Calculated properties

We ran r²SCAN on Al-site Cu at the commensurate RuAl(110)/3C-SiC(111) heterointerface, Si-terminated on the SiC side (solute occupying the most open Al site, one per 1.64 nm², surface cells matched 13:20, rotated by 16.1°, SiC strained 0.8% and -1.3%) (remark: not checked against measurements; an idealized interface, with no sites tried inside the SiC; the host has moments that may be an artifact) and found that its E_seg vs. substitutional solute in bulk RuAl (E_seg < 0: segregation favored) is -0.46 eV.

We ran GGA-PBEsol on P substituting for Ru at the Σ3 (112)[1-10] symmetric tilt grain boundary in CsCl-type RuAl (one solute atom per 0.87 nm²) (remark: not checked against measurements) and found that its energy of the solute at its most stable segregation site minus that on a substitutional site in bulk RuAl is -0.97 eV.